{"compound": "a single Mo adatom on Ta(110) with Zr in a quarter of its top layer", "method": "r2SCAN+rVV10", "remark": "the slab's magnetism may be an artefact; the added element's arrangement is assumed", "nearest-neighbor Ta distance at the saddle point of the minimum-barrier hop [Å]": 2.36, "adatom z coordinate at the saddle point of the easiest hop, with the clean surface's topmost atom at z = 0 [Å]": 1.64, "Bader charge in the transition state (TS) of the easiest hop [e]": -0.49, "size of the adatom's Hirshfeld spin moment at the activated state of the easiest hop [Bohr magnetons]": 1.85}